Computed values

Hf2Ti3Cu2 (space group R3m) by DFT-r2SCAN -> d ln M/d ln V 1.13, hydrostatic bulk modulus 124 GPa